Simulation summary

formation of W(BCl2O)ClF4 from WOF4 and BCl3 via gas-phase addition by ωB97M-V//ωB97X-D3(BJ) (remark: not checked against measurements) => reaction enthalpy at 298 K -49.1 kJ/mol, Gibbs energy of reaction at 100 °C and 1 bar 7.1 kJ/mol, Gibbs energy of reaction at 200 °C and 1 bar 23.2 kJ/mol, Gibbs energy of reaction at 300 °C and 1 bar 39.3 kJ/mol, Gibbs energy of reaction at 400 °C and 1 bar 55.4 kJ/mol